Calculated properties

Compound	Symmetry	Functional	Result
La2Ni3Pb2	R-3m	r²SCAN	volume 22 Å³ per atom
Cl2 H1 Na1	P63/mmc, no. 194	rev-vdW-DF2	magnetic moment 0.0 μB per atom
CrNb2O6	P42/mnm	r2SCAN+U	magnetic moment 0.0 μB per atom
(CH6N3)(BF4)	R3m	r2SCAN+rVV10	density 1.89 g/cm³; energy above competing phases 6 meV/atom; cohesive energy 4.41 eV/atom
LuIr2GeSi	P4/nmm	PBE	formation energy -0.8 eV per atom
La3 O6 Y1	Pm, no. 6	r²SCAN	calculated least direct gap 4.39 eV
Cs1 Li1 O6 P2	I-42m, no. 121	HSE06	calculated least direct gap 6.64 eV
B2 Ir1 Sc1	Pnma, no. 62	r²SCAN	density 9.47 g/cm³; energy above competing phases -26 meV/atom; cohesive energy 6.76 eV/atom; states at Fermi level 0.12 per eV per atom